DFT results

[r2SCAN+rVV10] C13H18BrNO [P2_1]: field gradient Vzz (O) = -15.9 ×10²¹ V/m², field gradient's asymmetry (O) = 0.99, quadrupole coupling size (O) = 9.84 MHz, highest NQR line (O) = 2.61 MHz, field gradient Vzz (N) = -10.1 ×10²¹ V/m², field gradient's asymmetry (N) = 0.01
[DFT-r2SCAN] AuCrS2 [R3m]: field gradient Vzz (Cr) = 1.28 ×10²¹ V/m², field gradient's asymmetry (Cr) = 0.00, quadrupole coupling size (Cr) = 4.64 MHz, highest NQR line (Cr) = 2.32 MHz
[DFT-r2SCAN] MgN6Sc2Zr3 [C2/m]: unscreened plasma energy of free electrons = 5.18 eV, least unscreened plasma energy over polarisations = 4.99 eV, lowest plasmon = 1.99 eV, width of clear window above plasmon = 0.82 eV, plasmonic quality −ε1/ε2 at 633 nm = 0.35, sunlight absorbed by an opaque piece = 45 %
[DFT-r2SCAN] Bi3MgPd12 [P4/mmm]: elastic constant (C11) = 195 GPa, elastic constant (C12) = 116 GPa, elastic constant (C13) = 120 GPa, elastic constant (C33) = 181 GPa, elastic constant (C44) = 57.1 GPa, elastic constant (C66) = 50.2 GPa
[DFT-r2SCAN] SrYIn2 [P4/mmm]: elastic constant (C11) = 53.0 GPa, elastic constant (C12) = 36.5 GPa, elastic constant (C13) = 36.5 GPa, elastic constant (C33) = 59.5 GPa, elastic constant (C44) = 36.1 GPa, elastic constant (C66) = 42.5 GPa
[DFT-r2SCAN] La2Ir2Si2B [C2/m]: unscreened plasma energy of free electrons = 2.62 eV, least unscreened plasma energy over polarisations = 1.74 eV, lowest plasmon = 14.99 eV, sunlight absorbed by an opaque piece = 53 %, daylight through a 10 nm film = 29 %, width of hyperbolic range = 0.00 eV
[DFT-HSE06] Ag3F8Na3Ni [R-3m]: calculated band gap = 3.70 eV
[r2SCAN+rVV10] MgIn2Bi2 [Cm]: elastic constant (C11) = 54.3 GPa, elastic constant (C12) = 33.8 GPa, elastic constant (C13) = 35.9 GPa, elastic constant (C22) = 53.4 GPa, elastic constant (C23) = 26.8 GPa, elastic constant (C33) = 42.0 GPa